ordered SnS0.5Se0.5, ultrathin sheet by PBE => lowest optical phonon frequency at Γ (imaginary shown as negative) 52.28 cm^-1